Calculated properties

CaZr2TeO8 (Cmmm), Y atom occupying a Ca lattice site (YCa), 1/4 substitution | optB88-vdW (remark: doubtful: it includes the strain energy of another functional's geometry) | substitutional energy: -1.88 eV
Ca4Ga2Al (R-3m) | r²SCAN | average volume per atom: 27.8 A^3/atom